r2SCAN on HSE06 geometries predicts that an Os substitutional on Hf in m-hafnium oxide (charge -1, spin 1/2, about C1 symmetry, nucleus: Os with 6 O at 2.01 to 2.21 Å, part of the defect and with the most spin) has a Voronoi atomic spin population ρ of 0.802 electrons.
PBEsol predicts that the band of the symmetric C-H stretch of CH3 bonded to Si (3 modes per cell) at the reacting site before the step O-SiMe3* + InMe3 → O-InMe2* + SiMe4 (earlier: SiMe3(NMe2) binds at O-H and loses NMe2 as HNMe2) on SiO₂(101) (α-cristobalite, 4.9 single silanols/nm²) (1.6 nm² cell) (remark: such values missed their lab check in r2SCAN+rVV10) has an ω_harm (intensity-weighted mean) of 2945 cm-1.
HSE06-D3(BJ) on r2SCAN+rVV10 geometries gives the ZrSSe-on-SnSe₂ bilayer with the ZrSSe layer ordered S-Zr-Se upward, in the intermediate stacking midway between AbC AcB and AbC BaC (sites lettered from the bottom, anions in capitals, strained to a common lattice) (remark: not checked against measurements) an electrostatic potential difference (vacuum above minus vacuum below) of -93.8 mV.
r2SCAN with a full core hole gives an O atom (neighbours Ga at 1.86 Å (which has 4 O), In at 2.16 Å (6 O), In at 2.16 Å (6 O)) in a-In-Ga-O (cation ratio In:Ga = 2:1) (defect-free, quenched sample 1, rearranged to a lower form, 1 eV broadening, energy scale calibrated to ZnO's measured peak) (remark: such values missed their lab check; a learned potential made the glass) a leading-edge position of the O K-edge XAS at σ_abs = 0.25 Mb of 531.44 eV, a centre of gravity of the oxygen K-edge X-ray absorption spectrum over 528–548 eV of 538.79 eV, an O K-edge NEXAFS peak position (1st of 5) of 533.1 eV, a position of the 2nd of 5 oxygen K-edge absorption peaks of 538.0 eV, an O K-edge photoabsorption peak location (no. 3 of 5) of 541.0 eV and an E_peak (O K-edge XAS, peak 4 of 5) of 543.7 eV.
r2SCAN+rVV10 predicts that the band of the symmetric C-H stretch of CH3 bonded to C (the higher in wavenumber of 2 such; one mode per cell) at the reacting site before the step ZnEt* → Zn* + Et* (earlier: ZnEt2 dissociates at its bond to Et) on bare Ir(111) (1.0 nm² cell) (remark: such values missed their lab check in r2SCAN+rVV10; noisy force constants) has a harmonic wavenumber of 2985 cm-1, an anharmonic vibrational frequency in the Morse approximation of 2854 cm-1 and a harmonic wavenumber with deuterium substituted for hydrogen of 2145 cm-1.
PBEsol gives the band of the symmetric Ti-O stretch of O bonded to three Ti (the lower in wavenumber of 2 such; 11 modes per cell) on TiN(111), with a full layer of O in the places of the next N (0.9 nm² cell) (remark: not checked against measurements; an idealized termination) an out-of-plane IR intensity per cell of 0.0 km/mol.
RPBE//r2SCAN+rVV10 predicts that the etch step H(g) → H (on its neighbour C), with the surface's C-C parted (the first reaction of H• near the C-C back bond of (*C)2(*CH)CH) on mono-H diamond(100)-(2×1), one H per dimer atom (1.01 nm² cell) (remark: not checked against measurements) has a ΔE_ads before reaction (negative if bound) of 0.09 eV and a reaction energy ΔEr from the isolated reactants to the product of 0.83 eV.
PBEsol predicts that P occupying Al sites at the coincidence-lattice interface of Al₃Sc(111) against Ti-terminated TiN(111) (one solute atom per 0.87 nm², matched at 1:4 surface cells, rotated by 0°, TiN strained by -3.4% and -3.4%) (remark: the same calculation in r2SCAN missed its lab check; an idealized interface, with no sites tried inside the TiN; the conductor would break within itself first) has a Rice-Wang embrittlement energy per solute atom, signed negative for embrittlers and positive for cohesion enhancers, solute ending up on the Al₃Sc fracture surface of -0.47 eV.
r2SCAN+rVV10 predicts that a vacuum-separated Hf₀.₅Zr₀.₅O₂ (101) slab containing 8 cation planes and constructed from the non-centrosymmetric orthorhombic structure (space group Pca2_1) (polar axis c, Hf and Zr in alternate planes, with 3 HF taken up on each face per 37 Å² cell) (remark: not checked against measurements; includes the effect of the field from its faces' net charge; it may have no barrier to the lower form; only metastable) has a slab energy in excess of the bulk crystal and free HF at 0 K, divided by the total area of both surfaces of -0.611 J/m2, an excess energy over the bulk monoclinic (P21/c) polymorph and free HF molecules at 0 K of -136.8 meV per cation and a ΔE above the lowest-energy configuration found for the same film of 100 meV per cation.
PBEsol on HSE06 geometries gives a Cr substitutional on Al in wurtzite aluminum nitride (charge +1, spin 1, about C3v symmetry, nucleus: Cr with 4 N at 1.86 to 1.89 Å, part of the defect and with the most spin) (remark: transition-metal guests' couplings missed their lab check; the orbital term is left out, and may be large) a ⁵³Cr isotropic HFCC a_iso of 20.7 MHz and an anisotropic hyperfine constant b of ⁵³Cr (A∥ = a + 2b) of -2.52 MHz.
PBEsol on HSE06 geometries gives a vanadium substitutional on Hf in tetragonal HfSiO₄ (hafnium silicate) in I4₁/amd (charge 0, spin 1/2, about D2d symmetry, nucleus: Si with 4 O at 1.63 Å, 2.94 Å from the atom with the most spin, mean of 2 alike) (remark: the isotropic part lacks core polarization) a Si-29 contact hyperfine constant of -1.58 MHz and an anisotropic part b of the silicon-29 hyperfine interaction (where A∥ = a + 2b) of -0.64 MHz.
r2SCAN gives the B–N complex (B(Ga)–Nᵢ) in α-gallium nitride (charge +3, Cs symmetry, local vibrational mode: the 12th highest of 13, in a phonon gap) (remark: its lab check passed, but had no case like this) a harmonic wavenumber of 362 cm-1, a harmonic vibrational frequency with the defect's ¹⁴N replaced by ¹⁵N of 360 cm-1 and a harmonic vibrational frequency with the defect's ¹¹B replaced by ¹⁰B of 363 cm-1.
DLPNO-CCSD(T)/CBS//B3LYP-D4 plus ωB97M-V/SMD solvation predicts that the aqueous GeH₂(SiH₃)-SiH₃ + HF₂⁻ reaction (Ge–Si cleavage, SiGe cluster model) (no further explicit waters, etchant at 1 mol/L, direct path with no adduct) (remark: this method missed its lab check; with so few waters the separated reactants lie too high, so the etchant seems too reactive) has a G(reactant complex) − G(separated reactants) at 25 °C of 28.2 kJ mol⁻¹, a Gibbs energy of the transition state relative to the separated reactants (2 Ge-F bonds form, Ge-Si breaks and H transfer, 25 °C) of 155.7 kJ/mol and a ΔG of the product complex vs. separated reactants (25 °C) of 35.0 kJ mol⁻¹.
optB88-vdW//rev-vdW-DF2 gives the reaction 3 Al(CH3CH(CH2)CH3)3(g) + 2 NiCp(NO)(g) → Ni2Al3(s) + 2 CpH(g) + 9 CH3C(CH2)CH3(g) + 7/2 H2(g) + 2 NO(g) (remark: this method missed its lab check, putting depositions too far uphill) a ΔE_elec of reaction of 5.34 eV, a reaction free energy at 200 °C with each gas at 1 bar of -4.10 eV, a reaction free energy at 300 °C with each gas at 1 bar of -5.81 eV and a reaction free energy at 400 °C with each gas at 1 bar of -7.51 eV.
RPBE on r2SCAN geometries gives Sn on Si's site in Mo3Si in Pm-3n (remark: not checked against measurements) a dissolution energy of Sn with elemental bulk Sn and Si as reference states of 1.79 eV.
transition-state theory on rev-vdW-DF2//r2SCAN+rVV10 gives the etch step (*Si)3CH + NF2(g) → (*Si)3C• + NHF2(g) (NF2• taking H) on 4H-SiC(000-1), with one H on each top C atom (0.98 nm² cell) (remark: r2SCAN+rVV10 missed its lab check on barriers; on the hexagonally stacked one of this polytype's two terraces; semilocal DFT tends to lower or remove radicals' barriers; the products lie above the transition state) a log10 of the forward rate per vacant site (s⁻¹) from the gas at a reactant partial pressure of 1 Torr and 25 °C of -6.1, a log10 of the forward rate per vacant site (s⁻¹) from the gas at a reactant partial pressure of 1 Torr and 250 °C of -2.4, a log10 of the forward rate per vacant site (s⁻¹) from the gas at a reactant partial pressure of 1 Torr and 600 °C of -0.1, a log10 of the elementary-step rate constant in s⁻¹ from the adsorbed state at T = 25 °C of 1.0 and a log10 of the elementary-step rate constant in s⁻¹ from the adsorbed state at T = 250 °C of 5.5.
optB88-vdW//rev-vdW-DF2 gives the reaction HCHO* → HCO* + H* on Rh(111) precovered with 1.3 hfac per nm² (1.57 nm² cell, hfac: hexafluoroacetylacetonate) (remark: the same calculation in rev-vdW-DF2 missed its lab check on clean surfaces' barriers; any barrier to entering the layer is left out) an apparent activation barrier, referenced to the gas-phase reactant of -0.99 eV.
TASK gives interstitial oxygen near the interface between amorphous Al₂O₃ and the underlying amorphous InGaZnO₄ (1.5 Å into the amorphous InGaZnO4 from interface 2, bonded to 1 In + 2 O at charge +2, bonded to 1 Al + 1 Ga + 1 In + 1 Zn at charge -2) (remark: one site in one model; not converged with the cell's size; the same calculation in HSE06 missed its lab check) an effective Hubbard correlation energy U of the defect at charge +1 of 1.38 eV.
harmonic transition-state theory on RPBE//rev-vdW-DF2 gives the reaction Si2H6* → 2 SiH3* on Ni/Si-terminated NiSi(111) precovered with 1.9 Me-amd per nm² (1.54 nm² cell, Me-amd: N,N'-dimethylacetamidinate) (remark: the layer rearranges into a higher form than its reference, and a lower one may exist; the search may have missed a lower arrangement of the layer; the barrier may be far too high, as the top wasn't joined to the reactant; getting through the layer probably has a higher barrier; no saddle, as the path falls straight to the products) a log10 of the reverse reaction rate per site in s⁻¹ at unit coverages and 300 °C of -13.2.
rev-vdW-DF2 gives an ordered monolayer of the carboxylic acid C7HF5O2 (R-COOH → RCOO* + H*, R = pentafluorophenyl, H* on a surface anion) on pristine (110) surface of rutile SnO₂ (remark: this kind of calculation missed its lab check; sensitive to the slab's thickness) an optimal packing density among 1.86, 2.33 and 3.11 (lowest energy per molecule) of 1.86 molecules/nm².
HSE06 (relaxed in HSE06) predicts that interstitial hydrogen in amorphous indium magnesium zinc oxide (In:Mg:Zn = 3:1:2) (mean over sites) (remark: a learned potential made the glass; not checked against measurements; the RPA puts such levels lower in energy) has a charge transition level ε(+1/-1) below the CBM with the -1 state restricted to the hydride of -0.98 eV.
rev-vdW-DF2 predicts that Si₂H₆(ads) → SiH₃SiH₂(ads) + H(ads) on TaSi₂(101̄2) (Si termination, Br precoverage 7.9 nm⁻²) (1.53 nm² cell) (remark: this method missed its lab check on clean surfaces' barriers; the layer has a lower arrangement that the search missed; the saddle has no imaginary mode on a rigid slab; the surface itself rearranges; the layer rearranges into a higher form than its reference, and a lower one may exist; may include a further rebuilding of the surface; DFT didn't follow the whole path; it binds differently on the clean surface; the clean surface's value is doubtful) has a transition-state destabilisation relative to the clean surface, both energies referenced to the gas (positive = less stable) of 1.97 eV.
r2SCAN+rVV10 predicts that O3 adsorbed on bare Ge(111), with adatoms and rest atoms (2×2) (coverage 0.60 per nm², reacted: split into O2 (on Ge) and O (on Ge), 1 O-O bond opened) (remark: this method missed its lab check; other products may be lower) has an adsorption energy of the reacted state relative to the gas-phase molecule (negative if exothermic) of -6.47 eV.
r2SCAN+rVV10 with HSE06 band edges predicts that a Be substitutional on Mo in 2H-molybdenum ditelluride in P6₃/mmc (with the pure elements as reservoirs) (remark: not converged with the cell's size; not checked against measurements) has a formation energy with the Fermi level at midgap of 3.03 eV and a stable charge state q at midgap EF of 0.00 e.